Within r²SCAN+SOC, anatase HfO2 (I41/amd) (remark: doubtful) is found to have a directionally averaged hole effective mass (harmonic mean) of 1.081 m_e. Within TASK, mercury(II) selenide (#217) is found to have a median optical excitation energy of 2.875 eV. C<sub>6</sub>H<sub>22</sub>Br<sub>4</sub>N<sub>2</sub>Sn (#2) (pressure: 2 GPa) was studied in rVV10, where its lowest ω<sub>opt</sub>(Γ) (< 0 if imaginary) equals 40.72 cm⁻¹. Within DFT-r2SCAN, Ba1 O6 Pb1 Sn2 (#25) is found to have a computed minimum direct band gap of 2.478 eV.